With r2SCAN meta-GGA, we obtain for Sr2HgS3 in Fdd2 an atomic volume of 26.0 Å3/atom.
Calculations on Ba17CdCr12S36 in P1 with r2SCAN meta-GGA yield an atomic volume of 23.8 Å3/atom.
With r2SCAN meta-GGA, we obtain for Zr4SiC2 in Cmcm an atomic volume of 16.2 Å3/atom.
Calculations on NaAgGe in Imm2 with r2SCAN meta-GGA yield an atomic volume of 20.5 Å3/atom.